{"formula": "bare W(110)", "case": "reaction CH3S* → CH3* + S* at a full inhibitor layer of methanethiol (bound by MeSH → CH3S* + ½ H2; 8.1 per nm²), 1.48 nm² cell", "xc": "RPBE//r²SCAN+rVV10", "remark": "r2SCAN+rVV10 missed its lab check on layers' densities and losses; a higher saddle may lie on the way; other bonds change too", "activation barrier [eV]": 1.03}
{"formula": "dried a-SiO2 with strained, exposed Si sites and 1.4 free OH/nm²", "case": "reaction O-H* + SiMe3(NMe2) → O-SiMe3* + HNMe2 (SiMe3(NMe2) = (dimethylamino)trimethylsilane), A = 1.45 nm² per cell", "xc": "HSE06-D3(BJ)//r²SCAN+rVV10", "remark": "r2SCAN+rVV10 missed its lab check on barriers; one patch of a glass that a learned potential made; the slab has a lower form", "activation barrier (from the adsorbed state) [eV]": 1.39, "transition-state energy (relative to the separated reactants) [eV]": -0.46}
{"formula": "Re(0001) whose terrace holds 3.8 F atoms per nm²", "case": "etch step *ReF2 + *F → ReF3(g) (the Re is an adatom, and takes F from the terrace), surface area of 1.05 nm² per cell", "xc": "rev-vdW-DF2//r²SCAN+rVV10", "remark": "not checked against measurements", "activation barrier [eV]": 0.56}
{"formula": "Si(100)-(2×1), with one H on each dimer atom", "case": "etch step (*Si)2(*SiH)Si(OCH3) + HF(g) → (*Si)2SiF(OCH3) + *SiH2 (HF breaking the Si-Si dimer bond), 1.18 nm² cell", "xc": "RPBE//r²SCAN+rVV10", "remark": "r2SCAN+rVV10 missed its lab check on barriers", "activation barrier (from the adsorbed state) [eV]": 1.62, "transition-state energy (relative to the separated reactants) [eV]": 1.43, "reverse barrier [eV]": 2.34}